1. ordered Cd0.5Zn0.5S (space group P3m1), +3% isotropic strain within the (11-20) plane: MACE-MPA-0+D3(BJ) (machine-learned potential) strain energy E_s 13.10 meV atom⁻¹, average in-plane stress (σ_xx + σ_yy)/2 (tensile > 0) 3.156 GPa
2. cesium chloroplatinate (Cs2PtCl6) (space group Fm-3m), +1.5% [001] uniaxial strain: PBE strain energy E_s 0.250 meV atom⁻¹, longitudinal stress in uniaxial tension (+) or compression (−) 0.163 GPa
3. rubidium fluorosulfite (RbSO2F) (space group P2_1/m), +2% isotropic strain within the (001) plane: PBEsol+D3 strain energy E_s 2.711 meV atom⁻¹, average in-plane stress (σ_xx + σ_yy)/2 (tensile > 0) 1.167 GPa
4. Fe2CoPtNi4 (space group Pmm2), +3% uniaxial strain along [010]: MACE-MPA-0 (machine-learned potential) strain energy E_s 6.491 meV atom⁻¹, longitudinal stress in uniaxial tension (+) or compression (−) 5.917 GPa
5. cobalt nickel silicide (CoNiSi2) (space group Pmc2_1), -0.8% isotropic strain within the (001) plane: GFN1-xTB (tight binding) strain energy E_s 0.836 meV atom⁻¹, average in-plane stress (σ_xx + σ_yy)/2 (tensile > 0) -1.136 GPa
6. tantalum(IV) sulfide (TaS2), two-dimensional crystal, both in-plane lattice constants changed by +3%: PET-OMat-S (machine-learned potential) strain energy E_s 18.61 meV atom⁻¹, average in-plane stress σ_2D (+ tensile, − compressive) 2.710 N/m
7. Ge2Si4C (space group Cm), -3% biaxial strain in the (010) plane, other dimensions held: PET-OMAD-S (machine-learned potential) strain energy E_s 25.62 meV atom⁻¹, average in-plane stress (σ_xx + σ_yy)/2 (tensile > 0) -8.344 GPa
8. magnesium zinc oxide (Mg5ZnO6) (space group C2/m), shear strain of +1.5% between the [001] and [010] directions: PET-OMAD-S (machine-learned potential) strain energy E_s 0.573 meV atom⁻¹, tangential stress 1.280 GPa
9. TaNbMo2As4 (space group Pm), -3.6% biaxial strain in the (001) plane, other dimensions held: PET-OMat-S (machine-learned potential) strain energy E_s 49.91 meV atom⁻¹, average in-plane stress (σ_xx + σ_yy)/2 (tensile > 0) -14.02 GPa
10. zinc-blende SiGe (space group F-43m), +1.2% biaxial strain in the (110) plane: PBEsol strain energy E_s 3.450 meV atom⁻¹, average in-plane stress (σ_xx + σ_yy)/2 (tensile > 0) 2.177 GPa
11. thallium gallium titanium sulfide (TlGaTi2S6) (space group Pmm2), +1.6% isotropic strain within the (001) plane: LDA strain energy E_s 3.643 meV atom⁻¹, average in-plane stress (σ_xx + σ_yy)/2 (tensile > 0) 1.726 GPa
12. ordered W0.5Mo0.5Te2, two-dimensional crystal, both in-plane lattice constants changed by +2.4%: PET-MAD-S 1.6 (machine-learned potential) strain energy E_s 13.57 meV atom⁻¹, average in-plane stress σ_2D (+ tensile, − compressive) 2.459 N/m
13. ordered Ge0.625Si0.375 (space group Cm), (001) in-plane biaxial strain of -4.5%, no out-of-plane cell relaxation: PET-OMAD-S (machine-learned potential) strain energy E_s 54.48 meV atom⁻¹, average in-plane stress (σ_xx + σ_yy)/2 (tensile > 0) -9.945 GPa
14. LaZn2Pt3 (space group Cmmm), -0.8% uniaxial strain along [010]: PET-OMat-S (machine-learned potential) strain energy E_s 0.366 meV atom⁻¹, longitudinal stress in uniaxial tension (+) or compression (−) -0.773 GPa
15. zinc-blende ZnSe (space group F-43m), +1.2% biaxial strain in the (001) plane: Stillinger-Weber (force field) strain energy E_s 1.906 meV atom⁻¹, average in-plane stress (σ_xx + σ_yy)/2 (tensile > 0) 1.131 GPa
16. CdHg2Zn2Te5 (space group Imm2), +0.75% uniaxial strain along [100]: PET-OMAD-S+D3(BJ) (machine-learned potential) strain energy E_s 0.220 meV atom⁻¹, longitudinal stress in uniaxial tension (+) or compression (−) 0.309 GPa
17. tetragonal BTO, uniaxial [100] strain of +2%, laterally clamped: SevenNet-l3i5 (machine-learned potential) strain energy E_s 3.984 meV atom⁻¹, longitudinal stress in uniaxial tension (+) or compression (−) 4.604 GPa
18. magnesium metagermanate (MgGeO3) (space group C2/m), +1% isotropic strain within the (001) plane: MACE-MPA-0 (machine-learned potential) strain energy E_s 1.767 meV atom⁻¹, average in-plane stress (σ_xx + σ_yy)/2 (tensile > 0) 2.451 GPa
19. magnesium zinc oxide (Mg2ZnO3) (space group P-3m1), +0.8% [1-100] uniaxial strain: LDA strain energy E_s 0.510 meV atom⁻¹, longitudinal stress in uniaxial tension (+) or compression (−) 2.177 GPa
20. In3GaN4 (space group Cm), +2.4% biaxial strain in the (100) plane, other dimensions held: PBEsol (remark: doubtful) strain energy E_s 16.06 meV atom⁻¹
21. zirconium tin telluride (ZrSnTe4), two-dimensional crystal, uniaxial ε = +1.6% along the shortest lattice translation: PET-OMAD-S (machine-learned potential) strain energy E_s 1.166 meV atom⁻¹, uniaxial membrane stress (negative in compression) 0.469 N/m
22. Mo2S3Se, sheet, -1.2% biaxial strain in its plane: r²SCAN strain energy E_s 4.953 meV atom⁻¹, average in-plane stress σ_2D (+ tensile, − compressive) -2.117 N/m
23. sodium copper sulfide (Na2Cu4S3) (space group C2/m), +1.2% isotropic strain within the (010) plane: SevenNet-0 (machine-learned potential) strain energy E_s 1.017 meV atom⁻¹, average in-plane stress (σ_xx + σ_yy)/2 (tensile > 0) 0.823 GPa
24. Li2TaNbO6 (space group R-3), +2% biaxial strain in the (0001) plane: PBEsol strain energy E_s 5.690 meV atom⁻¹, average in-plane stress (σ_xx + σ_yy)/2 (tensile > 0) 4.632 GPa
25. Hg7SeSTe5 (space group Cm), (001) in-plane biaxial strain of +1.5%, no out-of-plane cell relaxation: LDA strain energy E_s 4.690 meV atom⁻¹, average in-plane stress (σ_xx + σ_yy)/2 (tensile > 0) 1.573 GPa
26. ferroelectric lithium tantalate (space group R3c), uniaxial [11-20] strain of +1.5%, laterally clamped: r²SCAN strain energy E_s 1.746 meV atom⁻¹, longitudinal stress in uniaxial tension (+) or compression (−) 3.491 GPa
27. In3BAs4 (space group Pm), +1.5% [010] uniaxial strain: PET-OMat-S (machine-learned potential) strain energy E_s 1.089 meV atom⁻¹, longitudinal stress in uniaxial tension (+) or compression (−) 0.943 GPa
28. zirconium niobium nitride (ZrNbN2) (space group I4_1/amd), +2% isotropic strain within the (001) plane: WC (remark: doubtful: it includes the strain energy of another functional's geometry) strain energy E_s 6.548 meV atom⁻¹
29. iron (Fe) (space group I4/mmm), (001) in-plane biaxial strain of -1.5%, no out-of-plane cell relaxation: MACE-MPA-0 (machine-learned potential) (remark: doubtful) strain energy E_s 2.818 meV atom⁻¹, average in-plane stress (σ_xx + σ_yy)/2 (tensile > 0) -3.523 GPa
30. cubic rubidium fluorosilicate, +1% [001] uniaxial strain: PBE strain energy E_s 0.071 meV atom⁻¹, longitudinal stress in uniaxial tension (+) or compression (−) 0.201 GPa
31. K2PtSeS (space group Pmmm), -2.4% biaxial strain in the (001) plane: LDA strain energy E_s 10.56 meV atom⁻¹, average in-plane stress (σ_xx + σ_yy)/2 (tensile > 0) -2.976 GPa
32. barium strontium zirconium oxide (BaSrZr2O6) (space group Pmm2), -1.5% isotropic strain within the (001) plane: PBE strain energy E_s 6.271 meV atom⁻¹, average in-plane stress (σ_xx + σ_yy)/2 (tensile > 0) -4.409 GPa